Calculated properties

r2SCAN+rVV10 gives a cerium substitutional on molybdenum in 2H-molybdenum diselenide (remark: this charge state isn't settled) a Bader charge of the Ce atom (defect charge 0) of 1.56 e.